When Rh$_5$Mg$_3$B$_2$ (No. 127) is calculated with PBE, the net moment is 0.00 μB per atom.

We ran r²SCAN+rVV10 on LuSBr (No. 129) and found that its net moment is 0.00 μB per atom.